formula, space group, case, functional, nearest-neighbor distance averaged over all atoms [angstrom], separation of the film's two opposite outermost atomic planes [angstrom], minimum atomic pair distance r_min [angstrom]
HgP2(100) slab, Pna2_1, 14.7 Å thin film, HSE06, 2.284, 12.61, 2.169
ZrPdSb(001) slab, Pnma, 11.9 Å thin film, r2SCAN, 2.740, 10.49, 2.650